First-principles data

rev-vdW-DF2//r²SCAN+rVV10 predicts that the reaction triazole → C2H2N3* + H* (by N-H scission, with the H going to the surface's N; triazole = 1,2,4-triazole) on clean TiN(100) (slab cell with a surface area of 1.16 nm²) (remark: not checked against measurements) has a ΔE, separated reactants → adsorbed products, annealed surface of -1.15 eV.

RPBE//rev-vdW-DF2 predicts that the reaction WF6(g) + 5 SiH3N(CH3)2(g) → WSi2(s) + 5 HN(CH3)2(g) + 3 SiF2(g) + 5 H2(g) (remark: this method missed its lab check, putting depositions too far uphill) has an electronic contribution to the reaction energy of -0.80 eV, a ΔrG at 200 °C, pi = 1 bar for every gas of -5.12 eV, a ΔrG at 300 °C, pi = 1 bar for every gas of -6.02 eV and a ΔrG at 400 °C, pi = 1 bar for every gas of -6.90 eV.

rev-vdW-DF2 predicts that Me-amd adsorbed on Al/Ni-terminated NiAl(110) (Me-amd: N,N'-dimethylacetamidinate) has a total net Bader charge summed over the adsorbate atoms of -0.90 e, an adsorbate-induced work function change, one adsorbate per 0.94 nm² of -1.31 eV and a wavenumber of the stiffest harmonic adsorbate mode of 3085 cm-1.

rev-vdW-DF2 predicts that HCOOH* → CHOH* + O* on Ir(211) (remark: not checked against measurements) has an energy change of the surface reaction, each species adsorbed on its own of -0.60 eV.

LAK on r²SCAN geometries predicts that an O atom (bonded to 3 In and 1 Zn; 3.07 Å from the defect) (the 2nd highest in coupling of 3 such) at interstitial H (charge -1; as a hydroxyl; nearest metals Zn at 2.3 Å, Zn at 2.5 Å, In at 2.6 Å, In at 2.6 Å and In at 2.9 Å) in amorphous In-Ga-Zn oxide (In:Ga:Zn = 3:1:2) (remark: such values missed their lab check; a learned potential made the glass; it may ionize in a larger cell; metals trap two of the electrons, and in HSE06 such forms are almost never as stable as charge +1) has an electric quadrupole coupling constant C_Q of the O-17 nucleus of 2.01 MHz.

ωB97M-V//ωB97X-D3(BJ) gives the gas-phase dissociative ionization e⁻ + ZrCl4(NCMe) → ZrCl4⁺ + MeCN + 2 e⁻ (NCMe: acetonitrile) (remark: not checked against measurements) a thermodynamic threshold energy at 0 K of 12.02 eV.

binary-encounter-Bethe (BEB) theory on Hartree-Fock orbitals with an ωB97M-V threshold gives gaseous n-C3F7 (name: heptafluoropropyl radical) (remark: not checked against measurements) a total electron-impact ionization cross section Q_ion(100 eV) of 10.1 Å², a total electron-impact ionization cross section Q_ion(200 eV) of 9.70 Å², a total electron-impact ionization cross section Q_ion(500 eV) of 6.63 Å² and a total electron-impact ionization cross section Q_ion(1000 eV) of 4.28 Å².

r2SCAN meta-GGA gives the (001) twin boundary in monoclinic ZrO2 (remark: from thin grains and few k-points, so it can be tenths of an eV off; may depend on the cell's size) a highest occupied level relative to the bulk valence band maximum of -0.08 eV and a lowest unoccupied level minus the bulk CBM of 0.16 eV.

r²SCAN+rVV10 predicts that the polar o-phase of Hf0.5Zr0.5O2 (Pca2₁) ((011) growth plane, -1% biaxial strain, disorder represented by a single quasi-random Hf16Zr16O64 supercell) has a mean atomic charge of Hf from Bader analysis of 2.73 e, a mean atomic charge of Zr from Bader analysis of 2.69 e and a mean atomic charge of O from Bader analysis of -1.36 e.

LC-ωPBE-D3(BJ)/SMD//B3LYP-D4 gives the breaking of the Si-O bond in a cluster model of SiO2, SiF3-OSi(OH)3, on reaction with NH3 in the aqueous phase (associative pathway, 3 additional explicit waters, etchant concentration 1 mol/L) (remark: this method missed its lab check) a ΔG(separated reactants → adduct Int4) at 25 °C of 1.8 kJ/mol, a G_rel of the 5th TS (Si-O bond scission, T = 25 °C, referenced to separated reactants) of 17.3 kJ/mol and a G(product complex) − G(separated reactants) at 25 °C of -2.6 kJ/mol.

PBE0-D3(BJ) gives the gas-phase reaction Zr(NEtMe)(OMe)3 → Zr(NEtMe)(OMe)2 + OMe a Zr-L bond length in the reactant (L = leaving ligand, bound through O) of 1.932 angstrom, a total Wiberg-Mayer bond order to the leaving ligand of 0.93, a relaxed force constant of the breaking bond of 359 N/m, a sum of Bader atomic charges over the leaving ligand in the reactant of -0.67 e and a De to unrelaxed fragments of 496 kJ/mol.

HSE06 hybrid DFT gives C on Al's site next to a vacancy of Al in alpha-Al2O3 in R-3c (charge +1, spin 3/2, about C1 symmetry, nucleus: Al with 6 O at 1.89 to 1.95 Å, part of the defect, 3.71 Å from the atom with the most spin) (remark: a state with opposed spins is lower; the ground state is unsure; the isotropic part lacks core polarization) a smallest-magnitude principal component of A(²⁷Al) of 0.24 MHz, a principal ²⁷Al hyperfine coupling of second-largest magnitude of -0.28 MHz and a largest-magnitude principal value of the ²⁷Al hyperfine tensor of -0.29 MHz.

ωB97M-V//ωB97X-D3(BJ) gives the gas-phase dissociation BH2(iPr)⁺ → BH2⁺ + iPr (remark: not checked against measurements) a ΔE of dissociation at 0 K of 2.88 eV.

r²SCAN+rVV10 gives the removal of one surface atom as H2O(g) on hydroxylated monoclinic HfO2(001) with 7.6×10¹⁴ bridging OH/cm², after adsorbing 1.9×10¹⁴ HCl/cm² (A = 1.05 nm² per surface cell) (remark: not checked against measurements; an upper bound) a lowest removal energy found among the sites, with any ligands supplied by the surface of 1.98 eV.

r2SCAN meta-GGA predicts that oxygen atom at a regular site near the amorphous Al2O3/amorphous InGaZn4O7 interface (1.3 Å into the amorphous Al2O3 from interface 2, total charge +1, reaction: O-H → H on another O, sought towards the channel's middle) (remark: one path at one site in one model; the products have a lower arrangement; not checked against measurements) has a reverse barrier of 0.32 eV.

rev-vdW-DF2//r²SCAN+rVV10 predicts that the reaction MoCl5 → MoCl4* + Cl* at a full inhibitor layer of aniline (bound by aniline → C6H6N* + ½ H2; 2.0 per nm²) on clean (110) facet of W (slab cell with a surface area of 1.48 nm²) (remark: not checked against measurements; other bonds change too) has a final-state energy with products adsorbed, relative to reactants at infinite separation of -4.71 eV.